Relaxed structures from a DFT study of the reaction Ru(CH2CHCHCH2)(PhEt)* → Ru(CH2CHCHCH)(PhEt)* + H* on Ru(10-15) precovered with 5.9 NH per nm²

They can include metastable forms and reference structures, such as a clean host or a free molecule. Learned potentials proposed many of the starting structures, and made any amorphous part.

A slab (H10N10Ru100), relaxed in rev-vdW-DF2 with the first 50 atoms held:
120
Lattice="14.2115 0 0 -6.4626 11.9131 0 0 0 25" pbc="T T F"
Ru 7.378 0.919 6
Ru 6.086 3.301 6
Ru 4.793 5.684 6
Ru 3.501 8.067 6
Ru 2.208 10.449 6
Ru 0.273 0.148 6.134
Ru -1.02 2.53 6.134
Ru -2.312 4.913 6.134
Ru -3.605 7.296 6.134
Ru -4.897 9.678 6.134
Ru 4.793 1.058 6.803
Ru 3.501 3.441 6.803
Ru 2.208 5.824 6.803
Ru 0.916 8.206 6.803
Ru -0.377 10.589 6.803
Ru 11.899 0.287 6.937
Ru 10.607 2.67 6.937
Ru 9.314 5.053 6.937
Ru 8.022 7.435 6.937
Ru 6.729 9.818 6.937
Ru 2.208 1.198 7.607
Ru 0.916 3.581 7.607
Ru -0.377 5.963 7.607
Ru -1.669 8.346 7.607
Ru -2.962 10.729 7.607
Ru 9.314 0.427 7.741
Ru 8.022 2.81 7.741
Ru 6.729 5.192 7.741
Ru 5.437 7.575 7.741
Ru 4.144 9.957 7.741
Ru -0.377 1.338 8.411
Ru -1.669 3.72 8.411
Ru -2.962 6.103 8.411
Ru -4.254 8.485 8.411
Ru -5.547 10.868 8.411
Ru 6.729 0.567 8.544
Ru 5.437 2.949 8.544
Ru 4.144 5.332 8.544
Ru 2.852 7.714 8.544
Ru 1.559 10.097 8.544
Ru 11.25 1.477 9.214
Ru 9.957 3.86 9.214
Ru 8.665 6.242 9.214
Ru 7.372 8.625 9.214
Ru 6.08 11.008 9.214
Ru 4.144 0.706 9.348
Ru 2.852 3.089 9.348
Ru 1.559 5.471 9.348
Ru 0.267 7.854 9.348
Ru -1.026 10.237 9.348
Ru 8.663 1.625 10.016
Ru 7.37 4.009 10.004
Ru 6.09 6.37 10.008
Ru 4.795 8.759 10.021
Ru 3.508 11.157 10.047
Ru 1.559 0.856 10.125
Ru 0.283 3.223 10.13
Ru -1.02 5.615 10.122
Ru -2.325 7.999 10.147
Ru -3.595 10.37 10.139
Ru 6.083 1.767 10.777
Ru 4.801 4.142 10.797
Ru 3.501 6.526 10.796
Ru 2.188 8.905 10.78
Ru 0.907 11.28 10.76
Ru 13.174 0.969 10.937
Ru 11.893 3.372 10.924
Ru 10.597 5.754 10.948
Ru 9.303 8.134 10.941
Ru 7.99 10.502 10.932
Ru 3.45 1.847 11.617
Ru 2.164 4.272 11.607
Ru 0.862 6.631 11.614
Ru -0.42 9.013 11.618
Ru -1.725 11.414 11.625
Ru 10.637 1.123 11.768
Ru 6.692 8.3 11.828
Ru 5.401 10.63 11.754
Ru 9.363 3.488 11.862
Ru 8.04 5.896 11.875
Ru -4.269 11.568 12.316
Ru 1.031 2.07 12.352
Ru -0.311 4.447 12.382
Ru -1.587 6.838 12.38
Ru -2.879 9.27 12.392
Ru 7.937 1.176 12.524
Ru 3.977 8.447 12.485
Ru 6.613 3.509 12.585
Ru 2.805 10.742 12.558
Ru 5.279 5.962 12.664
Ru 5.384 1.433 13.224
Ru 12.605 2.224 13.249
N 8.234 4.407 13.231
N 6.922 6.884 13.224
Ru 10.079 7.024 13.218
Ru 1.54 8.488 13.225
Ru 8.673 9.398 13.186
Ru 0.241 10.911 13.208
Ru 7.386 11.678 13.183
N 10.514 2.528 13.325
Ru 4.145 3.769 13.274
Ru 11.362 4.56 13.285
Ru 2.841 6.214 13.276
N 6.661 9.802 13.401
N 0.095 1.477 14.02
N 1.867 11.777 14.035
N -2.508 6.332 14.104
N -3.879 8.838 14.086
H 10.03 2.271 14.195
N -1.141 3.956 14.162
H 8.527 4.559 14.206
H 7.218 7.079 14.19
H 6.133 9.535 14.242
N 4.315 5.431 14.4
H 0.499 1.706 14.935
H -2.071 6.52 15.014
H -3.476 9.091 14.995
H 2.166 11.91 15.008
H -0.772 4.145 15.102
H 4.589 5.576 15.378
